DFT results

With r2SCAN+rVV10 with HSE06 band edges, we obtain for Fm-3m Pt(100) on I-42m NiSi3P4(100) (remark: this method failed a lab check: a barrier's change between two metals on one substrate) an n-SBH of 0.588 eV and a p-SBH of 0.325 eV.
With r2SCAN+rVV10 with HSE06 band edges, we obtain for P6222 NbSi2(0001) on P63/mmc WS2(0001) (remark: this method failed a lab check: a barrier's change between two metals on one substrate) an n-SBH of 0.452 eV and a p-SBH of 1.05 eV.
With r2SCAN+rVV10 with HSE06 band edges, we obtain for Cmcm TiSi2(010) on P63/mmc MoTe2(0001) (remark: this method failed a lab check: a barrier's change between two metals on one substrate) an n-SBH of 0.296 eV and a p-SBH of 0.912 eV.
Calculations on the Zr5Ge3(0001)/La2GeI2(0001) interface with r2SCAN+rVV10 with HSE06 band edges (remark: this method failed a lab check: a barrier's change between two metals on one substrate) yield an n-SBH of -0.0810 eV and a p-SBH of 0.717 eV.
With r2SCAN+rVV10 with HSE06 band edges, we obtain for the PdBi2–1L ZrS2 interface (remark: this method failed a lab check: a barrier's change between two contacts, against spectra) an n-SBH of 0.276 eV and a p-SBH of 1.71 eV.
Calculations on the RhTe2–1L GaSe interface with r2SCAN+rVV10 with HSE06 band edges (remark: this method failed a lab check: a barrier's change between two contacts, against spectra) yield an n-SBH of 1.46 eV and a p-SBH of 1.53 eV.
With r2SCAN+rVV10 with HSE06 band edges, we obtain for a film of Sb(0001) on SrHfO3(001) an n-SBH of 2.19 eV.
Calculations on the RhSi(110)/InP(110) interface with r2SCAN+rVV10 with HSE06 band edges (remark: this method failed a lab check: a barrier's change between two metals on one substrate) yield an n-SBH of 0.344 eV and a p-SBH of 1.04 eV.
With r2SCAN+rVV10 with HSE06 band edges, we obtain for the TiSi2(010) [Cmcm]/Ga7Te10(01-12) interface (remark: this method failed a lab check: a barrier's change between two metals on one substrate) an n-SBH of 0.863 eV and a p-SBH of 0.625 eV.
With r2SCAN+rVV10 with HSE06 band edges, we obtain for the LaZn(110)/Lu2Si2O7(110) interface (remark: this method failed a lab check: a barrier's change between two metals on one substrate) an n-SBH of 1.55 eV and a p-SBH of 5.18 eV.
Calculations on the Co2FeAl(110)/GaAs(110) interface with r2SCAN+rVV10 with HSE06 band edges (remark: this method failed a lab check: a barrier's change between two metals on one substrate) yield an n-SBH of 0.366 eV and a p-SBH of 0.940 eV.
With r2SCAN+rVV10 with HSE06 band edges, we obtain for the ScS(100)/CrSBr(001) interface (remark: this method failed a lab check: a barrier's change between two metals on one substrate) an n-SBH of 0.277 eV and a p-SBH of 1.46 eV.
Calculations on P63/mmc C(0001) on Cmc21 Si2N2O(010) with r2SCAN+rVV10 with HSE06 band edges (remark: this method failed a lab check: a barrier's change between two metals on one substrate) yield an n-SBH of 3.56 eV and a p-SBH of 3.09 eV.
Calculations on the LaGa2(0001)/KInTe2(100) interface with r2SCAN+rVV10 with HSE06 band edges (remark: this method failed a lab check: a barrier's change between two metals on one substrate) yield an n-SBH of 0.00917 eV and a p-SBH of 1.60 eV.
Calculations on the Nb2GaC(0001)/rhombohedral BaTiO3(11-20) interface with r2SCAN+rVV10 with HSE06 band edges (remark: this method failed a lab check: a barrier's change between two metals on one substrate) yield an n-SBH of 0.233 eV and a p-SBH of 3.43 eV.
With r2SCAN+rVV10 with HSE06 band edges, we obtain for Pm-3m LiTl(100) on I41/amd YVO4(110) (remark: this method failed a lab check: a barrier's change between two metals on one substrate) an n-SBH of 0.301 eV and a p-SBH of 4.15 eV.